Simulation summary

Ti6Ni7Al16 in Fm-3m
functional: LDA
remark: doubtful: it includes the strain energy of another functional's geometry
formation energy: -0.59 eV/atom

Mg6RhAg in I4/mmm, neutral Rh-on-Mg antisite (13-fold site), 72-atom cell, from the pure elements
functional: HSE06
remark: doubtful: it includes the strain energy of another functional's geometry
formation energy: -0.15 eV

chalcopyrite AgGaSe₂ in I4̄2d, no. 122, P_{Se} center, 1 in 16
functional: r²SCAN
lattice constant a: 5.993 Å
lattice constant c: 10.97 Å
mean distance from the doped site to its 4 nearest neighbours: 2.370 Å
change in volume per atom: -1.026 %

NiS in P42/mmc
functional: r²SCAN
lattice constant a: 3.290 Å
lattice constant c: 5.765 Å
density: 4.830 g/cm³
mean distance to the nearest neighbour: 2.187 Å
mean distance from Ni to its 4 nearest neighbours: 2.187 Å
expt.: NiS (phase not stated): density 5500 kg/m³

RhNi₃, (100)-oriented film, about 8 Å thick ({0001} on the underlying hexagonal axes)
functional: HSE06
work function: 4.43 eV

Fe₅Co₂Ni in Pm, no. 6
functional: PBEsol
density of states within about 0.4 eV of the Fermi level: 1.015 states/eV per atom
spin polarisation near the Fermi level: -39.07 %
largest spin moment on one atom: 2.579 μB

Zr₂AuZn in P4/mmm, no. 123, neutral Zn_{Au} center, 32-atom cell
functional: r²SCAN
density of states within about 0.4 eV of the Fermi level: 0.903 states/eV per atom

Na5InO4 in Pmmn, (100) surface, 11.0 Å film
functional: LDA
ionization energy: 4.23 eV

(100)-oriented Mg₂Cd₃Te₅ surface in Imm2, no. 44, 4.6 Å film
functional: HSE06
ionization energy: 6.13 eV

Sn₃CSi₁₂ in Fmm2, no. 42
functional: PET-MAD-S 1.6 (machine-learned potential)
volume: 20.8 Å³/atom

SrLa4 in I4/mmm, (101) surface, 11.0 Å film
functional: optB88-vdW
work function: 1.90 eV

TaPd₂ in Immm, no. 71, Bi_{Ta} center, 1 in 9
functional: PBEsol
substitution energy: 1.80 eV